| Compound | Symmetry | Case | Method | Remark | Result | experiment |
|---|---|---|---|---|---|---|
| Mn2CoAl3 | P4/mmm | +1.5% biaxial strain in the (001) plane | DFT-PBEsol | - | density of states within about 0.2 eV of the Fermi energy 0.523 states/eV per atom; near-EF spin polarization -27.65 %; maximum local spin moment 2.193 Bohr magnetons; magnetocrystalline anisotropy energy (positive for an easy axis) 0.119 meV per atom; MCA energy density (+ easy axis, − easy plane) 1.547 MJ/m³; orbital moment m_orb of the most strongly magnetic element 0.033 Bohr magnetons | - |
| Mg2VO3 | Immm, No. 71 | -2% uniaxial strain along [010] | DFT-PBEsol | doubtful | mh* (harmonic average over directions) 1.951 m_e | - |
| Mn3PtNi2 | Cmmm | - | DFT-PBEsol | not the ground state | magnetic moment per atom 2.15 μB per atom | - |
| Y6Rh2Al5SnGe4 | Amm2, No. 38 | - | SevenNet-l3i5 (machine-learned potential) | - | compression modulus 93 GPa | - |
| ErAsO4 | I41/a | on the lattice of GdAsO4 | DFT-PBEsol | - | maximum local spin moment 2.879 Bohr magnetons | - |
| MnFe8Pt2Pd | Amm2, No. 38 | +6.75% shear strain between [001] and [010] | DFT-r2SCAN | not the ground state; doubtful: the cells may differ in a second way, such as a distortion that only some of them made, so their differences needn't come from the stated change | density of states within about 0.4 eV of the Fermi energy 0.667 states/eV per atom | - |
| ZrPd2Cu | I4/mmm | -4.5% biaxial strain in the (110) plane | DFT (LDA) | - | density of states within about 0.2 eV of the Fermi energy 0.420 states/eV per atom; average vF 4.692 10⁵ m/s | - |
| BaMn2NP | Cmcm, No. 63 | at 10 GPa | mBEEF | not the ground state | density of states within about 0.2 eV of the Fermi energy 0.551 states/eV per atom; near-EF spin polarization 8.88 % | - |
| BeCaTe2 | I-42d, No. 122 | - | DFT-HSE06 | - | calculated minimum direct band gap 2.474 eV | - |
| NaLi3Au4Br8 | R-3m | -1.2% biaxial strain in the (0001) plane | PET-MAD-S 1.6 (machine-learned potential) | - | strain energy 0.596 meV per atom; average in-plane stress (tensile positive) -0.292 GPa | - |
| Ga3Al3Sb2PAs3 | Cm, No. 8 | +1.5% uniaxial strain along [100] | DFT-r2SCAN | - | mh* (harmonic average over directions) 0.204 m_e; strain energy 1.860 meV per atom; uniaxial stress σ (positive in tension) 1.669 GPa | - |
| Y2Ru3Cu | R-3m, No. 166 | - | DFT-r2SCAN | - | density of states within about 0.2 eV of the Fermi energy 0.990 states/eV per atom | - |
| HgRhSi2 | P4/nmm | - | DFT-r2SCAN | - | ΔEf -0.10 eV per atom | - |
| W3Ru2 | R-3m | - | MACE-MPA-0 (machine-learned potential) | without LO-TO splitting | highest-frequency Γ mode without LO–TO splitting 173 1/cm | - |
| Rb2Na2Au2SbP | Pm | - | DFT-r2SCAN | - | mh* (harmonic average over directions) 1.206 m_e; median optical excitation energy 3.228 eV | - |
| AlAs | Pa-3 | on the lattice of GaAs | DFT-PBEsol | - | calculated electronic band gap 0.35 eV | unstrained AlAs (phase not stated): band gap 2.2 eV (at 0 or 4 K) |